First-principles data

[r²SCAN] La2MgSnO6 (P21/c, No. 14): modulus of rigidity = 78 GPa, Young's modulus = 198 GPa